Within GGA-PBEsol, arsenic incorporated on the tellurium sublattice in cubic ZnTe in #216 (charge -1) is found to have an As–Zn interatomic distance (4 closest Zn neighbours) of 2.40 Å and a force constant k of the As–Zn stretch (4 nearest Zn atoms) of 5.9 eV/Å².